The reaction SiHCl3(g) + H* → SiHCl2* + HCl(g) (exchange with a surface group; the two bonds swap partners) at a surface Ge atom next to Si on H-covered Si(001)-2×1 (2.36 nm² cell) was studied in transition-state theory on ωB97M-V//r²SCAN+rVV10 with a CCSD(T) cluster correction (remark: not checked against measurements), where its log10(k/s⁻¹) from the adsorbed state at 800 °C equals 3.6.

the reaction NbI5* + SiI3* → NbI4* + SiI4* on Si-terminated NbSi2(10-12) was studied in optB88-vdW//rev-vdW-DF2 (remark: the same calculation in rev-vdW-DF2 missed its lab check; close to its periodic image, so may depend on the cell's size; further bonds break past the saddle), where its activation barrier with respect to the separately adsorbed reactants equals 0.54 eV.

an isolated neutral P–S atom pair (lowest electronic state found, head-on collision, by centre-of-mass energy) was studied in scalar-relativistic CCSD(T) (remark: not checked against measurements), where its r<sub>min</sub>(E = 1 eV) equals 1.499 Å, its r<sub>min</sub>(E = 3 eV) equals 1.450 Å, its r<sub>min</sub>(E = 10 eV) equals 1.337 Å, its r<sub>min</sub>(E = 30 eV) equals 1.166 Å, its r<sub>min</sub>(E = 100 eV) equals 0.902 Å and its r<sub>min</sub>(E = 300 eV) equals 0.638 Å.

Within rev-vdW-DF2, an adlayer of atomic N on Ni(111) (0.85 nm² cell) (remark: the surface itself rearranges) is found to have a Φ(θ = 9.4 nm⁻²) of 5.45 eV and an average Bader charge per adsorbate at a coverage of 9.4 nm⁻² of -0.94 e.